{"compound": "monolayer α-In2Se3 (tetrahedral In down) on WSi2(110)", "method": "r²SCAN+rVV10", "remark": "the sheet didn't stay whole", "unrelaxed work of separation W_sep [J m-2]": 1.60, "sheet-to-surface distance [angstrom]": 2.47, "contact work function [eV]": 4.29, "change in E_vac after adding the 2D layer [eV]": 0.945}
{"compound": "P-3m1 TiTe2(0001) on P63/m Sr3GaN3(0001)", "method": "r²SCAN+rVV10 with HSE06 band edges", "remark": "this method failed a lab check: a barrier's change between two metals on one substrate", "n-type barrier height [eV]": 0.727, "p-type barrier height [eV]": 0.694}
{"compound": "cubic GaP (110) with a cubic CaS (100) overlayer", "method": "r²SCAN+rVV10 with HSE06 band edges", "valence band offset of CaS with respect to GaP [eV]": -0.864, "conduction band offset of CaS with respect to GaP [eV]": 0.319}
{"compound": "IrSr in contact with a-Al₂O₃", "method": "DFT (r2SCAN)", "remark": "a learned potential made the glass", "work function of the metal surface exposed by separating the interface [eV]": 2.48, "unrelaxed work of separation [J m-2]": 1.64}
{"compound": "monoclinic MoTe₂ (001) covered by cubic TiN (100)", "method": "r²SCAN+rVV10", "ideal work of separation [J m-2]": 0.893, "closest atomic contact across the interface [angstrom]": 2.82, "Φ(TiN) − Φ(MoTe₂) [eV]": -1.91}
{"compound": "hexagonal AlN (112̄0) covered by cubic LuPd (111), fit 2", "method": "r²SCAN+rVV10", "remark": "this method failed a lab check: work of separation", "ideal work of separation [J m-2]": 2.17}
{"compound": "Re2Si", "space_group": "P-62m", "method": "DFT (r2SCAN)", "crystallographic density Dx [g/cm^3]": 15.71, "decomposition energy ΔEd (compound minus competing phases) [meV per atom]": 341, "cohesion energy [eV per atom]": 6.50, "D(EF) [per eV per atom]": 0.50}
{"compound": "TiO₂ (110) (P4₂/mnm) covered by tetragonal MgF₂ (110)", "method": "r²SCAN+rVV10", "ideal work of separation [J m-2]": 1.75, "closest atomic contact across the interface [angstrom]": 2.04, "interface dipole [eV]": 0.503}
{"compound": "Mn2Fe3Be", "space_group": "P63/mmc", "method": "DFT (r2SCAN)", "G [GPa]": 70, "Young's modulus [GPa]": 173}
{"compound": "tetragonal K₂PdCl₄ (001) covered by cubic LiCl (100)", "method": "r²SCAN+rVV10", "ideal work of separation [J m-2]": 0.143, "closest atomic contact across the interface [angstrom]": 3.19, "interface dipole [eV]": 0.200}
{"compound": "KTaO3/KTa0.5Nb0.5O3 on GdScO3(001)", "method": "a dielectric-dependent hybrid+SOC", "valence band offset of KTaO₃ with respect to KTa₀.₅Nb₀.₅O₃ [eV]": -0.101, "calculated Eg(KTaO₃) [eV]": 3.80, "calculated Eg(KTa₀.₅Nb₀.₅O₃) [eV]": 3.33}
{"compound": "amorphous Si0.7Y0.3O1.85 on GaN", "method": "r²SCAN with hybrid band edges", "remark": "a learned potential made the glass; this method failed a lab check: barrier for electrons", "conduction band discontinuity (Si₀.₇Y₀.₃O₁.₈₅ relative to GaN) [eV]": 3.25}
{"compound": "orthorhombic Bi₂TeO₅ (100) with a cubic ScF₃ (110) overlayer", "method": "r²SCAN+rVV10 with HSE06 band edges", "valence band offset of ScF₃ with respect to Bi₂TeO₅ [eV]": -3.48, "conduction band offset of ScF₃ with respect to Bi₂TeO₅ [eV]": 2.23}
{"compound": "orthorhombic AlGaN₂ (100) [wurtzite (11-20)] covered by cubic MgAl₂O₄ (111)", "method": "r²SCAN+rVV10", "ideal work of separation [J m-2]": 2.33, "closest atomic contact across the interface [angstrom]": 1.79, "interface dipole [eV]": -0.888}
{"compound": "AuCu3-type In₃Y", "space_group": "Pm3̄m", "method": "DFT (r2SCAN)", "crystallographic density Dx [g/cm^3]": 7.33, "decomposition energy ΔEd (compound minus competing phases) [meV per atom]": -96, "cohesion energy [eV per atom]": 3.36, "D(EF) [per eV per atom]": 0.49}
{"compound": "RuAl(110) on Mo-ended MoC(0001) (tungsten carbide structure)", "method": "r²SCAN+rVV10", "ideal work of separation [J m-2]": 4.79, "adhesion work (no more than twice the surface energy of the metal) [J m-2]": 4.79, "contact angle [°]": 39.5, "separation between the metal and substrate slabs [angstrom]": 2.31}
{"compound": "P6/mmm TaB2(10-12) on C2/m Lu2Si2O7(110)", "method": "r²SCAN+rVV10 with HSE06 band edges", "remark": "this method failed a lab check: a barrier's change between two metals on one substrate", "n-type barrier height [eV]": 1.93, "p-type barrier height [eV]": 4.79}
{"compound": "orthorhombic BaTiO₃ (100) covered by cubic Th (100)", "method": "r²SCAN+rVV10", "remark": "this method failed a lab check: work of separation", "ideal work of separation [J m-2]": 2.49}
{"compound": "hexagonal IrHf₆Sb₂(112̄0) surface", "space_group": "P6̄2m", "method": "DFT (r2SCAN)", "specific surface energy [J m-2]": 1.70}
{"compound": "MoSSe/PtS₂ bilayer", "method": "r²SCAN+rVV10 with HSE06 band edges", "conduction band offset of MoSSe with respect to PtS₂ [eV]": 0.561}
{"compound": "monoclinic V₂O₅ (001) with a trigonal CaO₂H₂ (0001) overlayer", "method": "r²SCAN+rVV10 with HSE06 band edges", "valence band offset of CaO₂H₂ with respect to V₂O₅ [eV]": 1.65, "conduction band offset of CaO₂H₂ with respect to V₂O₅ [eV]": 4.96}
{"compound": "tetragonal WNb₂B₂", "space_group": "P4/mbm", "method": "DFT (r2SCAN)", "crystallographic density Dx [g/cm^3]": 10.60, "decomposition energy ΔEd (compound minus competing phases) [meV per atom]": -6, "cohesion energy [eV per atom]": 7.33, "D(EF) [per eV per atom]": 0.25}
{"compound": "Fm-3m CaSe(100) on P-3m1 SrMg2As2(10-11)", "method": "r²SCAN+rVV10 with HSE06 band edges", "valence band offset of CaSe with respect to SrMg₂As₂ [eV]": -1.13, "conduction band offset of CaSe with respect to SrMg₂As₂ [eV]": -0.140}
{"compound": "hexagonal K₃Bi (0001) covered by trigonal Mg₃Sb₂ (0001)", "method": "r²SCAN+rVV10", "ideal work of separation [J m-2]": 0.856, "closest atomic contact across the interface [angstrom]": 2.74, "interface dipole [eV]": 1.01}
{"compound": "Pm-3m KMnF3(110) on P21/c As2Se3(010)", "method": "r²SCAN+rVV10", "ideal work of separation [J m-2]": 0.414, "closest atomic contact across the interface [angstrom]": 2.77, "interface dipole [eV]": 0.410}
{"compound": "orthorhombic SrGd₂O₄ (001) with an InSe (0001) (P6₃/mmc) overlayer", "method": "r²SCAN+rVV10 with HSE06 band edges", "remark": "4f levels left out", "valence band offset of InSe with respect to SrGd₂O₄ [eV]": 0.730, "conduction band offset of InSe with respect to SrGd₂O₄ [eV]": -3.24}
{"compound": "cubic NaBr (100) covered by orthorhombic PdSi (101), fit 2", "method": "r²SCAN+rVV10", "closest atomic contact across the interface [angstrom]": 2.81, "interface dipole [eV]": 1.01}
{"compound": "rhombohedral Al₂V₃TaTiC₃", "space_group": "R3m", "method": "DFT (r2SCAN)", "G [GPa]": 146, "Young's modulus [GPa]": 352}
{"compound": "cubic YN (100) with a cubic CaO (100) overlayer", "method": "r²SCAN+rVV10 with HSE06 band edges", "valence band offset of CaO with respect to YN [eV]": -2.53, "conduction band offset of CaO with respect to YN [eV]": 1.72}
{"compound": "Cu–AlAs (110) interface", "method": "r²SCAN with HSE06 band edges", "remark": "this method failed a lab check: a barrier's change between two contacts on one III–V crystal; this method failed a lab check: a barrier's change between two nitrides or other such compounds on Si or Ge", "n-type barrier height [eV]": 0.778, "p-type barrier height [eV]": 1.21}
{"compound": "P6/mmm AlB2(10-12) on P42/mnm GeO2(110)", "method": "r²SCAN+rVV10 with HSE06 band edges", "remark": "this method failed a lab check: a barrier's change between two metals on one substrate", "n-type barrier height [eV]": 0.538, "p-type barrier height [eV]": 3.21}
{"compound": "cubic Ar (100) covered by cubic TiN (100)", "method": "r²SCAN+rVV10", "closest atomic contact across the interface [angstrom]": 3.43, "interface dipole [eV]": 0.243}